First-principles data

Within PET-MAD-S 1.6 (machine-learned potential), monoclinic ordered Sn0.25Ge0.5Si0.25 in Cm (Cm order with 62% unlike pairs) is found to have an E_f of 0.06 eV atom⁻¹.
trigonal Mo2Re2SSe7 in P3m1 was studied in PET-MAD-S 1.6 (machine-learned potential) (remark: doubtful: it includes the strain energy of another functional's geometry), where its E_f equals -0.46 eV atom⁻¹.
Within PET-MAD-S 1.6 (machine-learned potential), GaAl2Sb3 in P3m1 is found to have an E_f of -0.25 eV atom⁻¹.
orthorhombic Cu2CoPtAl4 in Cmmm was studied in DFT-r2SCAN, where its E_f equals -0.53 eV atom⁻¹.
Within DFT (LDA), tetragonal Ni5Hg4Ga in P4/m (remark: doubtful: it includes the strain energy of another functional's geometry) is found to have an E_f of -0.10 eV atom⁻¹.
Within DFT-r2SCAN, trigonal PtNiSn2 in P-3m1 (remark: doubtful: it includes the strain energy of another functional's geometry) is found to have an E_f of -0.45 eV atom⁻¹.
cubic LiRhAl2 in Fm-3m was studied in optB88-vdW, where its E_f equals -0.73 eV atom⁻¹.
Within DFT-PBE, tetragonal La3FeAl2O9 in P4/mmm (remark: doubtful: it includes the strain energy of another functional's geometry) is found to have an E_f of -2.91 eV atom⁻¹.
Within DFT-r2SCAN, cubic PbHfO3 in Pm-3m is found to have an E_f of -2.83 eV atom⁻¹.
Within DFT-r2SCAN, tetragonal Pb2GaSbO6 in P4/mmm is found to have an E_f of -1.53 eV atom⁻¹.
Within DFT-PBEsol, tetragonal ScMnBC in P4mm is found to have an E_f of -0.21 eV atom⁻¹.
Within DFT-PBE, L12 MnNi3 is found to have an E_f of -0.11 eV atom⁻¹.
Within DFT-r2SCAN, orthorhombic ThMnSe3 in Cmcm (remark: not the ground state; doubtful: it includes the strain energy of another functional's geometry) is found to have an E_f of -1.57 eV atom⁻¹.
tetragonal CoPtNi6 in P4/mmm was studied in MACE-MPA-0 (machine-learned potential), where its E_f equals -0.03 eV atom⁻¹.
Within DFT-r2SCAN, CoNi3 in R-3m (remark: doubtful: it includes the strain energy of another functional's geometry) is found to have an E_f of 0.00 eV atom⁻¹.
Within DFT (LDA), orthorhombic AgZr2 in Cmcm (remark: doubtful: it includes the strain energy of another functional's geometry) is found to have an E_f of -0.01 eV atom⁻¹.